{"compound": "monoclinic SnPO₄", "space_group": "C2, #5", "method": "r2SCAN", "density [g/cm3]": 4.16, "decomposition energy ΔEd (compound minus competing phases) [meV/atom]": 31, "E_coh per atom [eV per atom]": 5.10}